Calculated properties

ordered NiGe0.5Si0.5(010) surface (space group Pmc2_1, no. 26), 5.6 Å thick by PBE → electronic DOS in a window of about ±0.2 eV centered on the Fermi energy 0.651 states/eV per atom
TaMoS4 (space group P-6m2, no. 187), neutral antisite S on the Mo sublattice, simulation box of 24 atoms by r²SCAN → electronic DOS in a window of about ±0.4 eV centered on the Fermi energy 0.430 states/eV per atom
Pt5InAs (space group P4/mmm), neutral In-on-As antisite, 28-atom cell, from the pure elements by PBE → formation enthalpy 0.80 eV
alpha-MnTe(10-10) surface (space group P6_3/mmc, no. 194), 3.7 Å thick by LDA (remark: not the ground state; doubtful: it includes the strain energy of another functional's geometry) → E_surf 0.79 J m-2